Simulation summary

Formula, Symmetry, Functional, Refractive index (RI), Δn, lab value
beta-FeP4, "C2/c, monoclinic", "r2SCAN, of the electrons alone", 4.095, 0.169, -
3R-YCuO2, -, "r2SCAN, of the electrons alone, at long wavelengths", 2.152, 0.157, -
ZrNCl, "P4/nmm, tetragonal", "r2SCAN, of the electrons alone, at long wavelengths", 2.351, 0.597, -
NaSnN, P63mc, "r2SCAN, of the electrons alone, at long wavelengths", 2.727, 0.622, -
trigonal LiNbO3, -, "r2SCAN, of the electrons alone", 2.214, 0.057, "refractive index 2.286 (trigonal, at 633 nm), size of the birefringence 0.086 (single crystal, at 633 nm)"
NbP3O10, "P21, monoclinic", "r2SCAN, of the electrons alone, at long wavelengths", 1.643, 0.047, -
GaPO4, Imma, "r2SCAN, of the electrons alone, at long wavelengths", 1.667, 0.057, GaPO4 (cristobalite type): refractive index 1.56 (at 589 nm)
AgScS2, "C2, monoclinic", "r2SCAN, of the electrons alone, at long wavelengths", 2.845, 0.156, -